Calculated properties

Task: estimate the r²SCAN ΔSCF result for an In atom (with a share of the trapped electrons; neighbours O at 2.07, 2.17 and 2.43 Å; nearest metal Zn at 2.87 Å; 2.94 Å from the defect) at an O vacancy holding one H (charge -1; as H on metal; the missing O was bonded to 1 In, 1 Ga and 2 Zn; nearest metals Ga at 1.9 Å, Zn at 2.4 Å, Zn at 2.5 Å, In at 2.9 Å and Ga at 3.4 Å) in amorphous InGaZnO4 (cooled at 270 K/ps) (remark: not checked against measurements; a learned potential made the glass; it may ionize in a larger cell; metals trap two of the electrons, and in HSE06 such forms are almost never as stable as charge +1; without the cell's charged background, about 0.2 eV higher per unit of positive charge).
Answer: core-level In 3d binding-energy shift (relative to its element's mean in the defect-free film) -0.66 eV